Formula	Symmetry	Functional	Atomic volume [Å^3/atom]
Zn2C	P63/mmc	optB88-vdW	14.4